First-principles data

## Rb2Hf6N9 in R-3, (0001) surface
r2SCAN meta-GGA results
surface formation energy: 0.38 J/m2

## Be2BPN4(110) surface in Pc
r2SCAN meta-GGA results
surface formation energy: 2.09 J/m2

## (NH4)3RbSn4Cl12(010) surface in P1
r2SCAN meta-GGA results
surface formation energy: 0.10 J/m2

## orthorhombic SrIrO3(101) surface
r2SCAN meta-GGA results
surface formation energy: 1.30 J/m2

## Cs2PtGe2(021) surface in Cmcm
r²SCAN+rVV10 results
remark: perhaps lowered by a distortion
surface formation energy: 0.29 J/m2

## VRu2Ir2(001) surface in C2/c
r2SCAN meta-GGA results
surface formation energy: 2.63 J/m2

## CuTcO4(211) surface in Pna21
r²SCAN+U+rVV10 results
surface formation energy: 0.35 J/m2

## N3SO2F(130) surface in Cc
r²SCAN+rVV10 results
surface formation energy: 0.14 J/m2

## MgFe2Ir4Be(102) surface in I41/amd
r2SCAN meta-GGA results
surface formation energy: 2.42 J/m2

## LiBi3O8(130) surface in Cmmm
r²SCAN+rVV10 results
surface formation energy: 0.98 J/m2

## NiS(121) surface in P42/m, ISPIN = 1
r2SCAN meta-GGA results
surface formation energy: 0.85 J/m2

## TaMnGe(20-21) surface in P-62m
r2SCAN meta-GGA results
surface formation energy: 2.00 J/m2

## Cu2SnTe3(112) surface in Imm2
r²SCAN+rVV10 results
surface formation energy: 0.49 J/m2

## CuZnTeI(11-20) surface in R3m
r²SCAN+rVV10 results
surface formation energy: 0.36 J/m2

## K2PbSnBr2Cl4 in P1, (010) surface
r²SCAN+rVV10 results
remark: perhaps lowered by a distortion
surface formation energy: 0.25 J/m2

## TiTa3S6(0001) surface in P6322
r²SCAN+rVV10 results
surface formation energy: 1.15 J/m2